Computed values

trigonal Mg4GeSiO8 (No. 156), (0001)-plane biaxial strain: +1.5%; DFT-LDA; energy difference ΔE with respect to the unstrained lattice 3.290 meV per atom; direction-averaged in-plane stress σ_ip (positive for tension) 3.271 GPa
rhombohedral ordered AlP0.75As0.25 (No. 160), uniaxial strain ∥ [1-100]: -3%; GFN1-xTB (tight binding); energy difference ΔE with respect to the unstrained lattice 5.836 meV per atom; uniaxial stress (+ tensile, − compressive) -2.864 GPa
stannite copper zinc tin selenide, (001)-plane biaxial strain: -1.2%; r2SCAN meta-GGA; energy difference ΔE with respect to the unstrained lattice 1.613 meV per atom; direction-averaged in-plane stress σ_ip (positive for tension) -0.918 GPa
HfNiSi (F-43m), -1.5% biaxial strain in the (001) plane; PET-OMat-S (machine-learned potential); energy difference ΔE with respect to the unstrained lattice 7.599 meV per atom; direction-averaged in-plane stress σ_ip (positive for tension) -5.158 GPa